DFT results

crystal  case  theory  remark  quadrupole coupling constant C_Q of ¹¹⁵In [MHz]  quadrupolar asymmetry parameter η_Q
amorphous InGaZnO4 (cooled at 3 K/ps)  In atom (bonded to 5 O at 2.05 to 2.22 Å), defect-free, quenched sample 5  r2SCAN  such values missed their lab check, which had only other elements; a learned potential made the glass  411  0.34